Calculated properties

optPBE-vdW predicts that w-BN (P6₃mc) has a lowest zone-center optical phonon frequency (negative if imaginary) of 473.8 cm⁻¹.

PET-OMat-S (machine-learned potential) predicts that monoclinic Hg₆S₃SeTe₂ (C2/m) has a lowest zone-center optical phonon frequency (negative if imaginary) of -132.1 cm⁻¹.

PET-OMat-S (machine-learned potential) predicts that orthorhombic scandium nickel silicide Sc₂Ni₂Si (Immm) has a lowest zone-center optical phonon frequency (negative if imaginary) of 132.3 cm⁻¹.

r²SCAN gives trigonal BaPdSbO₆ (P312) a lowest zone-center optical phonon frequency (negative if imaginary) of 89.79 cm⁻¹.

HSE gives monoclinic Ta₂SiGe (P2/m) a lowest zone-center optical phonon frequency (negative if imaginary) of -92.24 cm⁻¹.

optPBE-vdW gives rhombohedral In₃Ga₂As₄Sb (R3m) (P = 3 GPa) a lowest zone-center optical phonon frequency (negative if imaginary) of 22.23 cm⁻¹.

HSE predicts that rhombohedral magnesium aluminum titanium oxide MgAl₂TiO₆ (R3) has a lowest zone-center optical phonon frequency (negative if imaginary) of 248.0 cm⁻¹.

HSE predicts that rhombohedral magnesium cadmium sulfide MgCd₃S₄ (R3m) ((101̄0) plane strained biaxially by -4.5%, remaining dimensions unchanged) has a lowest zone-center optical phonon frequency (negative if imaginary) of 28.26 cm⁻¹.

GGA-PBEsol predicts that tetragonal Zn₄Bi₂IBr (I4̄) has a lowest zone-center optical phonon frequency (negative if imaginary) of 26.73 cm⁻¹.

GGA-PBEsol predicts that monoclinic Zn₂Sb₂O₇ (C2/c) has a lowest zone-center optical phonon frequency (negative if imaginary) of 38.25 cm⁻¹, a direction-averaged optical dielectric constant of 4.080 and a mean long-wavelength refractive index of 2.020.

GGA-PBEsol gives tetragonal MgZrGa₂ intermetallic (P4/mmm) a lowest zone-center optical phonon frequency (negative if imaginary) of 131.8 cm⁻¹, a phonon resistivity ρph perpendicular to c at T = 300 K of 9.257 uOhm cm, a phonon contribution to the c-axis resistivity at 300 K of 7.864 uOhm cm, a λ of 0.212 and an electronic mean free path ℓ at 300 K of 17.40 nm.

r²SCAN predicts that rhombohedral NbTiCN (R3m) (P = 7.5 GPa) has a lowest zone-center optical phonon frequency (negative if imaginary) of 182.9 cm⁻¹.